Computed values

## SrBi2S4 (R3m)
r2SCAN+D3(BJ) results
formation energy: -0.84 eV per atom

## La3Rh4Ge4 (Immm)
PBEsol results
formation energy: -0.93 eV per atom